compound; space group; method; magnetic moment [μB per atom]
Zr₆CoSb₂; P6̄2m, no. 189; r2SCAN meta-GGA; 0.00
La₂Rh₃Cu; R3̄m, no. 166; r2SCAN meta-GGA; 0.00
CdIn2Te2Se2; C2; HSE06+D3; 0.00
MgTa2N4; Cmcm; r2SCAN meta-GGA; 0.00
Sc₂ZrN₃; P2/m, no. 10; r²SCAN+rVV10; 0.00
Mg₂PtGa; P6₃/mmc, no. 194; r²SCAN+rVV10; 0.00
Ti₄NbIn₃; I4/mmm, no. 139; r2SCAN meta-GGA; 0.00
ZrNb₅C₄; C2/m, no. 12; r2SCAN meta-GGA; 0.00